Crystal, Symmetry, Case, Theory, r²SCAN adsorption energy E_ads of molecularly adsorbed CH4 [eV]
FeCr2S4, C2/m, (20-1) surface, r²SCAN, -0.10
InTh4Te3 (indium thorium telluride), Im-3m, (110) surface plane, r²SCAN, -0.18
CaY2O4 (calcium yttrium oxide), Cmcm, (130) surface plane, r²SCAN, -0.19
intermetallic Sc2Pt2In (101) surface, P42/mnm, -, r²SCAN, -0.20
HfNiGe (hafnium nickel germanide), Pnma, (101) surface plane, r²SCAN, -0.27
GaTaO4, I41md, (110) surface, r²SCAN, -0.15
MgHf23C12N12, Pm, (001) surface, r²SCAN, -0.14
Sr4TiO6 (strontium titanium oxide), R-3c, (01-12) surface plane, r²SCAN, -0.24
KW5ReAsTe7, P1, (001) surface, r²SCAN, -0.12
YTiGe (yttrium titanium germanide), P4/nmm, (001) surface plane, r²SCAN, -0.13
MgPtTe (magnesium platinum telluride), F-43m, (110) surface plane, r²SCAN, -0.10
intermetallic LaTh (001) surface, P4/mmm, -, r²SCAN, -0.07
Na8HfO6, R-3, (0001) surface, r²SCAN, -0.09
Zn2TaN3, Cmc21, (100) surface, r²SCAN, -0.15
CrTaO4 (chromium(III) tantalate), P-421m, (110) surface plane, r²SCAN, -0.33
Y2Rh2Si (yttrium rhodium silicide), C2/c, (11-1) surface plane, r²SCAN, -0.22
SrLa2O4 (strontium lanthanum oxide), Cmcm, (130) surface plane, r²SCAN, -0.22
ordered Hf0.75Ti0.25O2 (001) surface, P-1, -, r²SCAN, -0.13
Sc3Zr2Bi3, P63/mcm, (10-10) surface, r²SCAN, -0.14
PdSe (palladium monoselenide), P42/mbc, (100) surface plane, r²SCAN, -0.08
PrNiGe2 (praseodymium nickel germanide), Cmcm, (131) surface plane, r²SCAN, -0.23
GaIrNiLaGe (100) surface, P4/nmm, -, r²SCAN, -0.19
RhLiSi2O6 (110) surface, C2/c, -, r²SCAN, -0.31
intermetallic La4Ni3IrAl4 (10-1) surface, Pm, -, r²SCAN, -0.16